Compound  Functional  Remark  Refractive index at 1550 nm
a-Ge44S32Te24  r2SCAN with HSE06's shift  a learned potential made the glass  3.416